Simulation summary

r2SCAN meta-GGA predicts that a Ga atom (bonded to 4 O; 2.61 Å from the defect) at an O vacancy (charge +2; the missing O was bonded to 1 In and 2 Ga; nearest metals In at 2.1 Å, Ga at 2.6 Å, Ga at 2.7 Å, Ga at 2.8 Å and Zn at 3.0 Å) in am-InGaZnO4 (remark: such values missed their lab check; a learned potential made the glass; includes a lasting rearrangement of the glass) has a quadrupole coupling C_Q of ⁷¹Ga of 12.4 MHz and a field-gradient asymmetry η of 0.53.
r2SCAN meta-GGA predicts that a Ga atom (bonded to 6 O; 3.98 Å from the defect) at an O vacancy (charge +2; the missing O was bonded to 3 Ga; nearest metals Ga at 2.4 Å, Ga at 2.5 Å, Ga at 2.6 Å, Ga at 3.5 Å and Ga at 3.5 Å) in am-Ga2O3 (remark: such values missed their lab check; a learned potential made the glass; includes a lasting rearrangement of the glass) has a quadrupole coupling C_Q of ⁷¹Ga of -20.0 MHz and a field-gradient asymmetry η of 0.86.
r²SCAN with semicore states gives a Ga atom (bonded to 4 O at 1.82 to 1.87 Å) in amorphous In-Ga-Zn oxide (In:Ga:Zn = 1:3:2) (defect-free, quenched sample 5) (remark: such values missed their lab check; a learned potential made the glass) a quadrupole coupling C_Q of ⁷¹Ga of 16.6 MHz.
r²SCAN with semicore states gives a Ga atom (bonded to 4 O at 1.84 to 1.90 Å) in amorphous InGaO_x (In/Ga = 1/1) (pristine, quenched model 4) (remark: such values missed their lab check; a learned potential made the glass; the sign means little, as η is near 1) a quadrupole coupling C_Q of ⁷¹Ga of 7.5 MHz.